Simulation summary

r2SCAN+rVV10 run on Ba₃LaScS₆ (R-3c) finished: per-axis rms displacement of Ba atoms from equilibrium at 298 K = 0.096 Å, per-axis rms displacement of La atoms from equilibrium at 298 K = 0.086 Å, per-axis rms displacement of Sc atoms from equilibrium at 298 K = 0.085 Å, per-axis rms displacement of S atoms from equilibrium at 298 K = 0.096 Å
r2SCAN meta-GGA run on Cu3VO6 (Cmc21) finished: per-axis rms displacement of Cu atoms from equilibrium at 298 K = 0.107 Å, per-axis rms displacement of V atoms from equilibrium at 298 K = 0.085 Å, per-axis rms displacement of O atoms from equilibrium at 298 K = 0.116 Å
r2SCAN+rVV10 run on CdIn₂Se₄ (I-42m) finished: per-axis rms displacement of Cd atoms from equilibrium at 298 K = 0.137 Å, per-axis rms displacement of In atoms from equilibrium at 298 K = 0.119 Å, per-axis rms displacement of Se atoms from equilibrium at 298 K = 0.118 Å
r2SCAN meta-GGA run on CaPt₃O₆ (Cmmm) finished: per-axis rms displacement of Ca atoms from equilibrium at 298 K = 0.079 Å, per-axis rms displacement of Pt atoms from equilibrium at 298 K = 0.051 Å, per-axis rms displacement of O atoms from equilibrium at 298 K = 0.068 Å
r2SCAN+rVV10 run on AgCrP2S6 (P2/c) finished: per-axis rms displacement of Ag atoms from equilibrium at 298 K = 0.193 Å, per-axis rms displacement of Cr atoms from equilibrium at 298 K = 0.094 Å, per-axis rms displacement of P atoms from equilibrium at 298 K = 0.098 Å, per-axis rms displacement of S atoms from equilibrium at 298 K = 0.113 Å
r2SCAN+U run on Cu₂Mn₃O₈ (C2/m) finished: per-axis rms displacement of Cu atoms from equilibrium at 298 K = 0.071 Å, per-axis rms displacement of Mn atoms from equilibrium at 298 K = 0.057 Å, per-axis rms displacement of O atoms from equilibrium at 298 K = 0.070 Å
r2SCAN+rVV10 run on GeSiS₃ (P2₁/c) finished: per-axis rms displacement of Ge atoms from equilibrium at 298 K = 0.139 Å, per-axis rms displacement of Si atoms from equilibrium at 298 K = 0.108 Å, per-axis rms displacement of S atoms from equilibrium at 298 K = 0.125 Å
r2SCAN+rVV10 run on BaCaCdSb₂ (Cmc2₁) finished: per-axis rms displacement of Ba atoms from equilibrium at 298 K = 0.115 Å, per-axis rms displacement of Ca atoms from equilibrium at 298 K = 0.110 Å, per-axis rms displacement of Cd atoms from equilibrium at 298 K = 0.117 Å, per-axis rms displacement of Sb atoms from equilibrium at 298 K = 0.102 Å
r2SCAN+rVV10 run on GaSiPS (P3m1) finished: per-axis rms displacement of Ga atoms from equilibrium at 298 K = 0.100 Å, per-axis rms displacement of Si atoms from equilibrium at 298 K = 0.094 Å, per-axis rms displacement of P atoms from equilibrium at 298 K = 0.096 Å, per-axis rms displacement of S atoms from equilibrium at 298 K = 0.100 Å
r2SCAN meta-GGA run on ordered Ba₀.₅Ca₀.₅F (R-3m) finished: per-axis rms displacement of Ba atoms from equilibrium at 298 K = 0.109 Å, per-axis rms displacement of Ca atoms from equilibrium at 298 K = 0.128 Å, per-axis rms displacement of F atoms from equilibrium at 298 K = 0.122 Å
r2SCAN meta-GGA run on CaCd₂As₂ (P-3m1) finished: per-axis rms displacement of Ca atoms from equilibrium at 298 K = 0.110 Å, per-axis rms displacement of Cd atoms from equilibrium at 298 K = 0.113 Å, per-axis rms displacement of As atoms from equilibrium at 298 K = 0.097 Å
r2SCAN meta-GGA run on La₃CdAlS₇ (P6₃) finished: per-axis rms displacement of La atoms from equilibrium at 298 K = 0.095 Å, per-axis rms displacement of Cd atoms from equilibrium at 298 K = 0.102 Å, per-axis rms displacement of Al atoms from equilibrium at 298 K = 0.092 Å, per-axis rms displacement of S atoms from equilibrium at 298 K = 0.097 Å
r2SCAN meta-GGA run on D019 Co3Pt (P63/mmc) finished: per-axis rms displacement of Co atoms from equilibrium at 298 K = 0.065 Å, per-axis rms displacement of Pt atoms from equilibrium at 298 K = 0.060 Å
r2SCAN meta-GGA run on CrVS₃ (P2₁/m) finished: per-axis rms displacement of Cr atoms from equilibrium at 298 K = 0.072 Å, per-axis rms displacement of V atoms from equilibrium at 298 K = 0.080 Å, per-axis rms displacement of S atoms from equilibrium at 298 K = 0.078 Å
r2SCAN+U run on UVO₅ (Pbcm) finished: per-axis rms displacement of U atoms from equilibrium at 298 K = 0.058 Å, per-axis rms displacement of V atoms from equilibrium at 298 K = 0.074 Å, per-axis rms displacement of O atoms from equilibrium at 298 K = 0.095 Å
r2SCAN meta-GGA run on Cs₂MgFe(CN)₆ (Fm-3m) finished: per-axis rms displacement of Cs atoms from equilibrium at 298 K = 0.200 Å, per-axis rms displacement of Mg atoms from equilibrium at 298 K = 0.097 Å, per-axis rms displacement of Fe atoms from equilibrium at 298 K = 0.090 Å, per-axis rms displacement of C atoms from equilibrium at 298 K = 0.116 Å, per-axis rms displacement of N atoms from equilibrium at 298 K = 0.156 Å
r2SCAN meta-GGA run on KIn(TeO₃)₂ (Pnma) finished: per-axis rms displacement of K atoms from equilibrium at 298 K = 0.125 Å, per-axis rms displacement of In atoms from equilibrium at 298 K = 0.085 Å, per-axis rms displacement of Te atoms from equilibrium at 298 K = 0.093 Å, per-axis rms displacement of O atoms from equilibrium at 298 K = 0.122 Å
r2SCAN+rVV10 run on As2O2Cl6 (P21/c) finished: per-axis rms displacement of As atoms from equilibrium at 298 K = 0.141 Å, per-axis rms displacement of O atoms from equilibrium at 298 K = 0.158 Å, per-axis rms displacement of Cl atoms from equilibrium at 298 K = 0.195 Å
r2SCAN meta-GGA run on HfMn6Ge6 (P6/mmm) finished: per-axis rms displacement of Hf atoms from equilibrium at 298 K = 0.069 Å, per-axis rms displacement of Mn atoms from equilibrium at 298 K = 0.061 Å, per-axis rms displacement of Ge atoms from equilibrium at 298 K = 0.070 Å
r2SCAN meta-GGA run on MoRu₃ (Pmm2) finished: per-axis rms displacement of Mo atoms from equilibrium at 298 K = 0.056 Å, per-axis rms displacement of Ru atoms from equilibrium at 298 K = 0.054 Å
r2SCAN meta-GGA run on Ca₃Pd (Pnma) finished: per-axis rms displacement of Ca atoms from equilibrium at 298 K = 0.133 Å, per-axis rms displacement of Pd atoms from equilibrium at 298 K = 0.153 Å
r2SCAN+rVV10 run on La₃AlS₆ (Cmc2₁) finished: per-axis rms displacement of La atoms from equilibrium at 298 K = 0.092 Å, per-axis rms displacement of Al atoms from equilibrium at 298 K = 0.094 Å, per-axis rms displacement of S atoms from equilibrium at 298 K = 0.099 Å
r2SCAN meta-GGA run on KLaSi(CN2)4 (P21212) finished: per-axis rms displacement of K atoms from equilibrium at 298 K = 0.180 Å, per-axis rms displacement of La atoms from equilibrium at 298 K = 0.087 Å, per-axis rms displacement of Si atoms from equilibrium at 298 K = 0.094 Å, per-axis rms displacement of C atoms from equilibrium at 298 K = 0.116 Å, per-axis rms displacement of N atoms from equilibrium at 298 K = 0.138 Å
r2SCAN meta-GGA run on YCoB₂ (Pnma) finished: per-axis rms displacement of Y atoms from equilibrium at 298 K = 0.059 Å, per-axis rms displacement of Co atoms from equilibrium at 298 K = 0.063 Å, per-axis rms displacement of B atoms from equilibrium at 298 K = 0.068 Å
r2SCAN meta-GGA run on Y₂Ni₂Ga (Immm) finished: per-axis rms displacement of Y atoms from equilibrium at 298 K = 0.092 Å, per-axis rms displacement of Ni atoms from equilibrium at 298 K = 0.097 Å, per-axis rms displacement of Ga atoms from equilibrium at 298 K = 0.088 Å
r2SCAN+U run on MgMn5O8 (I-4m2) finished: per-axis rms displacement of Mg atoms from equilibrium at 298 K = 0.075 Å, per-axis rms displacement of Mn atoms from equilibrium at 298 K = 0.071 Å, per-axis rms displacement of O atoms from equilibrium at 298 K = 0.078 Å
r2SCAN+rVV10 run on Sn(SCN)F (Pnma) finished: per-axis rms displacement of Sn atoms from equilibrium at 298 K = 0.156 Å, per-axis rms displacement of C atoms from equilibrium at 298 K = 0.156 Å, per-axis rms displacement of N atoms from equilibrium at 298 K = 0.203 Å, per-axis rms displacement of S atoms from equilibrium at 298 K = 0.170 Å, per-axis rms displacement of F atoms from equilibrium at 298 K = 0.172 Å
r2SCAN meta-GGA run on SrAl₂P₂ (P6₃/mmc) finished: per-axis rms displacement of Sr atoms from equilibrium at 298 K = 0.087 Å, per-axis rms displacement of Al atoms from equilibrium at 298 K = 0.087 Å, per-axis rms displacement of P atoms from equilibrium at 298 K = 0.082 Å
r2SCAN meta-GGA run on CaHf(BO₃)₂ (R-3) finished: per-axis rms displacement of Ca atoms from equilibrium at 298 K = 0.084 Å, per-axis rms displacement of Hf atoms from equilibrium at 298 K = 0.066 Å, per-axis rms displacement of B atoms from equilibrium at 298 K = 0.074 Å, per-axis rms displacement of O atoms from equilibrium at 298 K = 0.086 Å
r2SCAN+rVV10 run on K2MoO2S2 (C2/c) finished: per-axis rms displacement of K atoms from equilibrium at 298 K = 0.153 Å, per-axis rms displacement of Mo atoms from equilibrium at 298 K = 0.124 Å, per-axis rms displacement of O atoms from equilibrium at 298 K = 0.150 Å, per-axis rms displacement of S atoms from equilibrium at 298 K = 0.150 Å
r2SCAN meta-GGA run on C15 CaPd₂ (Fd-3m) finished: per-axis rms displacement of Ca atoms from equilibrium at 298 K = 0.107 Å, per-axis rms displacement of Pd atoms from equilibrium at 298 K = 0.092 Å
r2SCAN meta-GGA run on Tm(SeO₃)F (P2₁/c) finished: per-axis rms displacement of Tm atoms from equilibrium at 298 K = 0.071 Å, per-axis rms displacement of Se atoms from equilibrium at 298 K = 0.073 Å, per-axis rms displacement of O atoms from equilibrium at 298 K = 0.095 Å, per-axis rms displacement of F atoms from equilibrium at 298 K = 0.102 Å